{"formula": "Cu3VSe2S2", "sg": "Cmm2", "xc": "PBE", "formation energy [eV atom⁻¹]": -0.56}
{"formula": "ordered Sn0.5Si0.5O2", "sg": "Pmmm, orthorhombic", "xc": "LDA", "remark": "doubtful: it includes the strain energy of another functional's geometry", "formation energy [eV atom⁻¹]": -2.33}
{"formula": "Pb1 S2 Se1 Zr1", "sg": "Pm, monoclinic", "xc": "rev-vdW-DF2", "formation energy [eV atom⁻¹]": -1.11}
{"formula": "Ge1 Sb2 Se1 Te3", "sg": "R3m, rhombohedral", "xc": "PBE", "remark": "doubtful: it includes the strain energy of another functional's geometry", "formation energy [eV atom⁻¹]": -0.14}
{"formula": "Nb1 O6 Sr2 Ti1", "sg": "I4/m, tetragonal", "xc": "MACE-MPA-0 (machine-learned potential)", "formation energy [eV atom⁻¹]": -3.12}
{"formula": "ordered W0.5Mo0.5O3", "sg": "Pmn21, orthorhombic", "case": "two-dimensional structure, 1-layer slab", "xc": "r2SCAN+rVV10", "formation energy [eV atom⁻¹]": -2.12}
{"formula": "Al1 Mg4 Sb1", "sg": "R-3m, rhombohedral", "xc": "LDA", "remark": "doubtful: it includes the strain energy of another functional's geometry", "formation energy [eV atom⁻¹]": -0.09}
{"formula": "eta-AuSn4", "sg": "Ccce, orthorhombic", "xc": "r2SCAN", "remark": "doubtful: it includes the strain energy of another functional's geometry", "formation energy [eV atom⁻¹]": 0.01, "measured": "AuSn4 (phase not stated): formation enthalpy = -9.25 kcal/mol (298.15 K)"}